Within PBEsol, a (11$\bar{2}$0) slab of PdNiSi$_4$ (R$\bar{3}$m) (film thickness 5.9 Å) is found to have a specific surface energy of 1.3 J m⁻².
Within PBEsol, Li2ClF (P4/mmm) is found to have a cell volume per atom of 13 Å^3/atom.
Within PBE+D3(BJ), V substituting for W (next to 3 S and 3 Se) in WSeS (P-6m2) (25% V) is found to have an a-axis lattice constant of 3.214 Å, a lattice parameter c of 24.71 Å, a mean dopant-site bond length (CN = 6) of 2.412 Å and a relative change in mean atomic volume of -0.984 %.
The (001) surface of Pd2GeSi (P21/m) (18.9 Å film) was studied in PBE, where its specific surface energy equals 1.1 J m⁻².